transition-state theory on r2SCAN+rVV10 predicts that the reaction O-H* + Ru(tmm)(CO)3 → O-Ru(CO)3(tmm·H)* (Ru(tmm)(CO)3 = tricarbonyl(trimethylenemethane)ruthenium) at a full inhibitor layer of pivalic acid (bound by tBuCOOH + OH* → C5H9O2* + H2O; 2.8 per nm²) on a-SiO2 (4.1 OH/nm²) (1.45 nm² surface unit cell, gas-phase pressure of 10 Pa) (remark: not checked against measurements; one patch of a glass that a learned potential made; the product can fall back, so it assumes a further step that takes 1 s; the slab has a lower form; with estimated vibrations) has a log10 of the net rate per site in s⁻¹ at 150 °C, ignoring competing reactions of -22.2, a log10 of the net rate per site in s⁻¹ at 250 °C, ignoring competing reactions of -19.0 and a log10 of the net rate per site in s⁻¹ at 350 °C, ignoring competing reactions of -18.2.
transition-state theory on optB88-vdW//r2SCAN+rVV10 gives the reaction MoOF4 → MoOF3* + F* on a-Si3N4 with 4.3 NH2/nm² and 4.3 NH/nm² (1.16 nm² surface unit cell, gas-phase pressure of 10 Pa) (remark: r2SCAN+rVV10 missed its lab check on sticking probabilities; an electron probably moves on adsorption; its edge-sharing tetrahedra may be unusually reactive; one patch of a glass that a learned potential made; other bonds change too; the product can fall back, so it assumes a further step that takes 1 s; the slab has a lower form; with estimated vibrations) a log10 of the net rate per site in s⁻¹ at 150 °C, ignoring competing reactions of -0.2, a log10 of the net rate per site in s⁻¹ at 250 °C, ignoring competing reactions of 2.2, a log10 of the net rate per site in s⁻¹ at 350 °C, ignoring competing reactions of 2.3 and a log10 of the net rate per site in s⁻¹ at 450 °C, ignoring competing reactions of 0.8.
transition-state theory on rev-vdW-DF2//r2SCAN+rVV10 gives the reaction TaCl5 → TaCl4* + Cl* at a full inhibitor layer of aniline (bound by aniline → C6H6N* + ½ H2; 2.0 per nm²), less one molecule per cell, on clean tungsten (110) surface (1.48 nm² surface unit cell, gas-phase pressure of 10 Pa) (remark: not checked against measurements; the inhibitors move aside, over an unknown barrier; the product can fall back, so it assumes a further step that takes 1 s; with estimated vibrations) a log10 of the net rate per site in s⁻¹ at 250 °C, ignoring competing reactions of -0.2, a log10 of the net rate per site in s⁻¹ at 400 °C, ignoring competing reactions of -0.1 and a log10 of the net rate per site in s⁻¹ at 550 °C, ignoring competing reactions of -0.1.
transition-state theory on r2SCAN+rVV10 predicts that the reaction O-H* + Mo(PhEt)2 → O-Mo(PhEt)(PhEt·H)* (Mo(PhEt)2 = bis(ethylbenzene)molybdenum) on a-Al2O3 (7.2 OH/nm²) (2.22 nm² surface unit cell, gas-phase pressure of 10 Pa) (remark: this method missed its lab check on sticking probabilities; a lower path may exist; one patch of a glass that a learned potential made; other bonds change too; the product can fall back, so it assumes a further step that takes 1 s; the slab has a lower form) has a log10 of the net rate per site in s⁻¹ at 150 °C, ignoring competing reactions of -5.7, a log10 of the net rate per site in s⁻¹ at 250 °C, ignoring competing reactions of -7.6, a log10 of the net rate per site in s⁻¹ at 350 °C, ignoring competing reactions of -8.9 and a log10 of the net rate per site in s⁻¹ at 450 °C, ignoring competing reactions of -9.9.
transition-state theory on r2SCAN+rVV10 gives the reaction O-H* + Ru(EtCp)(NC4H4) → O-Ru(NC4H4)* + EtCpH (Ru(EtCp)(NC4H4) = (ethylcyclopentadienyl)(pyrrolyl)ruthenium) on a-HfO2 (6.7 OH/nm²) (1.19 nm² surface unit cell, gas-phase pressure of 10 Pa) (remark: this method missed its lab check on sticking probabilities; one patch of a glass that a learned potential made; with estimated vibrations) a log10 of the net rate per site in s⁻¹ at 150 °C, ignoring competing reactions of -14.9, a log10 of the net rate per site in s⁻¹ at 250 °C, ignoring competing reactions of -9.6, a log10 of the net rate per site in s⁻¹ at 350 °C, ignoring competing reactions of -6.6 and a log10 of the net rate per site in s⁻¹ at 450 °C, ignoring competing reactions of -5.8.
transition-state theory on optB88-vdW//r2SCAN+rVV10 predicts that the reaction RuO4 → RuO3* + O* at a full inhibitor layer of isopropanol (bound by iPrOH → C3H7O* + ½ H2; 5.0 per nm²) on TiN(100) (clean surface) (1.78 nm² surface unit cell, gas-phase pressure of 10 Pa) (remark: not checked against measurements; from a constrained structure, not a true saddle; its electronic state is in doubt; other bonds change too; the product can fall back, so it assumes a further step that takes 1 s; with estimated vibrations) has a log10 of the net rate per site in s⁻¹ at 150 °C, ignoring competing reactions of -6.9, a log10 of the net rate per site in s⁻¹ at 250 °C, ignoring competing reactions of -5.4 and a log10 of the net rate per site in s⁻¹ at 350 °C, ignoring competing reactions of -4.4.
transition-state theory on optB88-vdW//r2SCAN+rVV10 gives the reaction [C6H13S]* + Ru(EtCp)2 → EtCp* + [C6H13S]Ru(EtCp) (Ru(EtCp)2 = bis(ethylcyclopentadienyl)ruthenium) at a full inhibitor layer of hexanethiol (bound by HexSH → C6H13S* + ½ H2; 6.1 per nm²), less one molecule per cell, on clean copper (111) surface (1.48 nm² surface unit cell, gas-phase pressure of 10 Pa) (remark: not checked against measurements; a lower path may exist; an inhibitor lifts off the surface, over an unknown barrier; from a constrained structure, not a true saddle; the final products' energy is unknown; with estimated vibrations) a log10 of the net rate per site in s⁻¹ at 150 °C, ignoring competing reactions of -65.4, a log10 of the net rate per site in s⁻¹ at 250 °C, ignoring competing reactions of -53.0 and a log10 of the net rate per site in s⁻¹ at 350 °C, ignoring competing reactions of -44.6.
transition-state theory on rev-vdW-DF2//r2SCAN+rVV10 gives the reaction Si-H* + SiHCl3 → Si-Cl* + SiH2Cl2 on Si(100)-(2×1), with one H on each dimer atom (1.18 nm² cell, gas at 10 Pa) (remark: this method missed its lab check on sticking probabilities) a log10 of the net rate per site in s⁻¹ at 150 °C, ignoring competing reactions of -14.0, a log10 of the net rate per site in s⁻¹ at 250 °C, ignoring competing reactions of -11.3, a log10 of the net rate per site in s⁻¹ at 350 °C, ignoring competing reactions of -9.3 and a log10 of the net rate per site in s⁻¹ at 450 °C, ignoring competing reactions of -7.9.
transition-state theory on r2SCAN+rVV10 gives the reaction Hf(OtBu)4 → Hf(OtBu)3* + OtBu* (Hf(OtBu)4 = tetrakis(tert-butoxo)hafnium) at a full inhibitor layer of butylphosphonic acid (bound by BuPO3H2 → PC4H10O3* + ½ H2; 5.7 per nm²), less one molecule per cell, on bare Ru(0001) (1.57 nm² cell, gas at 10 Pa) (remark: not checked against measurements; a surface atom is drawn up, over an unknown barrier; from a constrained structure, not a true saddle; the final products' energy is unknown; the reference layer relaxed to a lower form; with estimated vibrations) a log10 of the net rate per site in s⁻¹ at 150 °C, ignoring competing reactions of -86.1, a log10 of the net rate per site in s⁻¹ at 250 °C, ignoring competing reactions of -70.7 and a log10 of the net rate per site in s⁻¹ at 350 °C, ignoring competing reactions of -60.2.
transition-state theory on rev-vdW-DF2//r2SCAN+rVV10 predicts that the reaction Hf(NMe2)4 → Hf(NMe2)3* + NMe2* (Hf(NMe2)4 = tetrakis(dimethylamido)hafnium) at a full inhibitor layer of trimethoxy(propyl)silane (bound by Si(nPr)(OMe)3 → SiC5H13O2* + CH3O*; 1.3 per nm²), less one molecule per cell, on clean C54-TiSi2(001) (1.57 nm² surface unit cell, gas-phase pressure of 10 Pa) (remark: not checked against measurements; the product can fall back, so it assumes a further step that takes 1 s; the slab has a lower form; with estimated vibrations) has a log10 of the net rate per site in s⁻¹ at 150 °C, ignoring competing reactions of -1.8, a log10 of the net rate per site in s⁻¹ at 250 °C, ignoring competing reactions of -1.2 and a log10 of the net rate per site in s⁻¹ at 350 °C, ignoring competing reactions of -0.8.
transition-state theory on rev-vdW-DF2//r2SCAN+rVV10 predicts that the reaction O-H* + Ru(EtCp)(NC4H4) → O-Ru(NC4H4)* + EtCpH (Ru(EtCp)(NC4H4) = (ethylcyclopentadienyl)(pyrrolyl)ruthenium) on hydroxylated m-ZrO2(-111) with 4.5 × 10¹⁴ bridging OH/cm² (1.33 nm² surface unit cell, gas-phase pressure of 10 Pa) (remark: this method missed its lab check on sticking probabilities; a higher saddle may lie on the way; an upper limit; with estimated vibrations) has a log10 of the net rate per site in s⁻¹ at 150 °C, ignoring competing reactions of -11.9, a log10 of the net rate per site in s⁻¹ at 250 °C, ignoring competing reactions of -8.3, a log10 of the net rate per site in s⁻¹ at 350 °C, ignoring competing reactions of -6.6 and a log10 of the net rate per site in s⁻¹ at 450 °C, ignoring competing reactions of -5.4.
transition-state theory on r2SCAN+rVV10 gives the reaction AlMe2(OiPr) → AlMe(OiPr)* + Me* (AlMe2(OiPr) = isopropoxodimethylaluminium) on Cu2O(100) with 5.6×10¹⁴ cm⁻² bridging OH (copper native oxide model) (1.43 nm² surface unit cell, gas-phase pressure of 10 Pa) (remark: this method missed its lab check on sticking probabilities; includes a rearrangement of the surface; the product can fall back, so it assumes a further step that takes 1 s; with estimated vibrations) a log10 of the net rate per site in s⁻¹ at 150 °C, ignoring competing reactions of -1.6, a log10 of the net rate per site in s⁻¹ at 250 °C, ignoring competing reactions of -1.2, a log10 of the net rate per site in s⁻¹ at 350 °C, ignoring competing reactions of -2.1 and a log10 of the net rate per site in s⁻¹ at 450 °C, ignoring competing reactions of -3.9.
transition-state theory on optB88-vdW//r2SCAN+rVV10 predicts that the reaction SiMe3Cl → SiMe3* + Cl* (SiMe3Cl = chlorotrimethylsilane) on clean molybdenum (110) surface (1.12 nm² surface unit cell, gas-phase pressure of 10 Pa) (remark: r2SCAN+rVV10 missed its lab check on sticking probabilities) has a log10 of the net rate per site in s⁻¹ at 150 °C, ignoring competing reactions of 3.8, a log10 of the net rate per site in s⁻¹ at 250 °C, ignoring competing reactions of 3.2, a log10 of the net rate per site in s⁻¹ at 350 °C, ignoring competing reactions of 2.8 and a log10 of the net rate per site in s⁻¹ at 450 °C, ignoring competing reactions of 1.8.